Σ3 (112)[1-10] symmetric tilt CSL boundary in CsCl-type RuAl with Ru substituted by Cu, replacing Ru at the most compressed boundary site, coverage of one solute atom per 0.87 nm² by r2SCAN (remark: not checked against measurements; the host has moments that may be an artifact) => segregation energy from a substitutional site in bulk RuAl (negative if bound) 0.34 eV